First-principles data

| compound | symmetry | system | functional | remark | ΔE relative to the C2 configuration [meV/atom] |
|---|---|---|---|---|---|
| Al2Ag2STe3 | Pc, #7 | P1 order with 42% unlike pairs | PBEsol+D3(BJ) | doubtful: it includes the strain energy of another functional's geometry | 9.468 |
| Cd2Mg2TeSe3 | Fmm2, #42 | - | PET-OMAD-S (machine-learned potential) | - | 0.324 |